Calculated properties

With r²SCAN+SOC, we obtain for RuZrSi (space group P-62m) a density of states within about 0.2 eV of the Fermi level of 0.429 states/eV per atom.
With LDA+SOC, we obtain for CuPtRuTi (space group Pmmm) (at a pressure of 6 GPa) a density of states within about 0.2 eV of the Fermi level of 0.885 states/eV per atom and a mean Fermi velocity of 2.666 10⁵ m/s.
With optB86b-vdW, we obtain for MoRh5 (space group Cmmm) a density of states within about 0.2 eV of the Fermi level of 0.828 states/eV per atom.
Calculations on Al2La6O (space group Fm-3m) with LDA yield a density of states within about 0.2 eV of the Fermi level of 0.944 states/eV per atom.
With mBEEF, we obtain for Al4Cu2AgIr (space group P3m1) a density of states within about 0.2 eV of the Fermi level of 0.229 states/eV per atom.
Calculations on CdGeTe (space group P3m1) with rVV10 yield a density of states within about 0.2 eV of the Fermi level of 0.328 states/eV per atom, a mean Fermi velocity of 5.839 10⁵ m/s, a shear modulus (Hill average) of 14.54 GPa, a Young's modulus (Hill average) of 36.94 GPa, an elastic constant C11 of 49.94 GPa and an elastic constant C12 of 7.88 GPa.
Calculations on L10 FeNi (space group P4/mmm) with HSE06 yield a density of states within about 0.2 eV of the Fermi level of 0.377 states/eV per atom, a spin polarisation near the Fermi level of -49.34 % and a largest spin moment on one atom of 3.043 μB. When Fe0.5Ni0.5 (alloy, Fm-3m) is measured, the ordered moment is 2.6 μB (for Fe, neutron diffraction and magnetometry).
Calculations on Co2MoW (space group P4/mmm) with rMS-RPBEl yield a density of states within about 0.2 eV of the Fermi level of 0.551 states/eV per atom and a mean Fermi velocity of 5.618 10⁵ m/s.